| Formula | Symmetry | Method | Remark | Result |
|---|---|---|---|---|
| Ti₄VN | No. 36 | r2SCAN | - | average vanadium spin moment with its induced spin polarisation included 1.07 Bohr magnetons |
| RbOsBr₆ | No. 166 | r²SCAN+rVV10 | - | average osmium spin moment with its induced spin polarisation included 3 Bohr magnetons |
| CaAgRuF₆ | No. 102 | r2SCAN | - | average ruthenium spin moment with its induced spin polarisation included 1 Bohr magnetons |
| Nb₃Au | No. 223 | r2SCAN | - | average niobium spin moment with its induced spin polarisation included 0.23 Bohr magnetons |
| LaMnO4 | I41/amd | r²SCAN+U | - | average manganese spin moment with its induced spin polarisation included 2 Bohr magnetons |
| Ni(SCN)₂ | No. 12 | r²SCAN+rVV10 | - | average nickel spin moment with its induced spin polarisation included 2 Bohr magnetons |
| NbVO₄ | No. 5 | r²SCAN+U | - | average vanadium spin moment with its induced spin polarisation included 2 Bohr magnetons |
| Cu₆FeO₈ | No. 225 | r2SCAN | - | average iron spin moment with its induced spin polarisation included 3.98 Bohr magnetons |
| Tl2MoBr4Cl2 | C2/m | r²SCAN+U+rVV10 | - | average molybdenum spin moment with its induced spin polarisation included 2 Bohr magnetons |
| C₁₂H₁₂CuN₂O₆ | No. 9 | r²SCAN+rVV10 | - | average copper spin moment with its induced spin polarisation included 1 Bohr magnetons |
| Ba₂CaRhO₆ | No. 225 | r2SCAN | - | average rhodium spin moment with its induced spin polarisation included 2.86 Bohr magnetons |
| MgCoIn | No. 47 | r2SCAN | - | average cobalt spin moment with its induced spin polarisation included 1.06 Bohr magnetons |
| Mg5FeO6 | C2/m | r²SCAN+U | - | average iron spin moment with its induced spin polarisation included 4 Bohr magnetons |
| CuAsO₄ | No. 109 | r2SCAN | - | average copper spin moment with its induced spin polarisation included 2 Bohr magnetons |
| K₂NaCrCl₆ | No. 225 | r²SCAN+U+rVV10 | - | average chromium spin moment with its induced spin polarisation included 3 Bohr magnetons |
| Sr₂YRuO₆ | No. 225 | r2SCAN | - | average ruthenium spin moment with its induced spin polarisation included 2.87 Bohr magnetons |
| SrFe2AsP | I4mm | r2SCAN | - | average iron spin moment with its induced spin polarisation included 2.82 Bohr magnetons |
| hollandite-type KIr₄O₈ | No. 87 | r2SCAN | - | average iridium spin moment with its induced spin polarisation included 0.73 Bohr magnetons |
| La₂AlCrO₆ | No. 12 | r²SCAN+U | - | average chromium spin moment with its induced spin polarisation included 3 Bohr magnetons |
| CsKMnCl₄ | No. 11 | r²SCAN+U+rVV10 | - | average manganese spin moment with its induced spin polarisation included 5 Bohr magnetons |
| NbV2Se4 | C2/m | r2SCAN | With all its spins parallel, the crystal lies 76 meV per spin above this order in r2SCAN, which is far more than in the model. So its spins don't follow the model, and none of these values can be relied on | average niobium spin moment with its induced spin polarisation included 1.53 Bohr magnetons; average vanadium spin moment with its induced spin polarisation included 2.21 Bohr magnetons |
| Zn₂FeWO₆ | No. 14 | r²SCAN+U | - | average iron spin moment with its induced spin polarisation included 4 Bohr magnetons |
| NiFeCrO₄ spinel | No. 91 | r2SCAN | - | average nickel spin moment with its induced spin polarisation included 1.83 Bohr magnetons; average iron spin moment with its induced spin polarisation included 4.6 Bohr magnetons; average chromium spin moment with its induced spin polarisation included 2.77 Bohr magnetons |
| C₂₀H₁₆CoN₆O₁₀ | No. 2 | r²SCAN+rVV10 | - | average cobalt spin moment with its induced spin polarisation included 3 Bohr magnetons |
| Ca₄VF₁₀ | No. 12 | r²SCAN+U | - | average vanadium spin moment with its induced spin polarisation included 3 Bohr magnetons |
| La2ScTiO6 | P21/c | r²SCAN+U | - | average titanium spin moment with its induced spin polarisation included 1 Bohr magnetons |
| Ra₂Fe(HP₂O₇)(P₂O₇) | No. 1 | r²SCAN+U | - | average iron spin moment with its induced spin polarisation included 5 Bohr magnetons |
| Y₅SnGe₂ | No. 140 | r2SCAN | - | average tin spin moment with its induced spin polarisation included 0.05 Bohr magnetons |
| SrLaCrO₄ | No. 107 | r2SCAN | - | average chromium spin moment with its induced spin polarisation included 2.92 Bohr magnetons |
| PdVS2 | R-3m | r2SCAN | With all its spins parallel, the crystal lies 14 meV per spin above this order in r2SCAN, which is far less than in the model. So its spins don't follow the model, and none of these values can be relied on | average vanadium spin moment with its induced spin polarisation included 0.57 Bohr magnetons |
| Ni₂MnS₆ | No. 12 | r²SCAN+rVV10 | - | average manganese spin moment with its induced spin polarisation included 3 Bohr magnetons |
| V₆AuSn | No. 200 | r2SCAN | With all its spins parallel, the crystal lies 49 meV per spin above this order in r2SCAN, which is far less than in the model. So its spins don't follow the model, and none of these values can be relied on | average vanadium spin moment with its induced spin polarisation included 1.66 Bohr magnetons |